{"compound": "BaSr₃Zn₂", "space_group": "P4mm", "system": "+2% axial strain along [001] at fixed cross-section", "method": "PBEsol+D3(BJ)", "mean density of states in a window of roughly ±0.2 eV centred on EF [states/eV per atom]": 0.789, "ΔE vs. the undeformed cell [meV atom⁻¹]": 1.603, "uniaxial normal stress (compression negative) [GPa]": 0.757}
{"compound": "B2 PdAl", "space_group": "Pm3̄m", "method": "DFT-HSE06", "mean density of states in a window of roughly ±0.2 eV centred on EF [states/eV per atom]": 0.258, "avg. Fermi velocity vF [10⁵ m/s]": 12.74}
{"compound": "Ni3AgN", "space_group": "Pm-3m", "system": "+3% biaxial strain in the (001) plane, other dimensions held", "method": "r2SCAN+rVV10", "mean density of states in a window of roughly ±0.2 eV centred on EF [states/eV per atom]": 0.738, "spin polarization near the Fermi level [%]": -58.40, "highest spin moment of any atom [Bohr magnetons]": 0.449}
{"compound": "W₄GaGeC₂", "space_group": "P6̄m2", "system": "lattice fixed to that of V₄GaGeC₂", "method": "DFT (LDA)", "mean density of states in a window of roughly ±0.2 eV centred on EF [states/eV per atom]": 0.466}